DFT results

Calculations on tantalum pentoxide (Ta2O5) (space group No. 8) with r2SCAN yield an elastic constant (C11) of 298 GPa, an elastic constant (C12) of 106 GPa, an elastic constant (C13) of 82.2 GPa, an elastic constant (C22) of 257 GPa, an elastic constant (C23) of 66.5 GPa and an elastic constant (C33) of 291 GPa.